First-principles data

ZnInGaO4 (R3m, No. 160), V_In, ordered structure, -3 charge state
functional: HSE
remark: its small supercell probably lowers the symmetry; a lower structure may have been missed; this charge state may not be the stable one
minimum vacancy-to-oxygen distance d_min: 2.42 Å
vacancy–O distance (2nd to 3rd nearest O atoms): 2.44 Å
separation between the vacancy and its 4th closest O atom: 2.46 Å
separation between the vacant lattice site and each of its 5th to 6th nearest oxygen atoms: 2.48 Å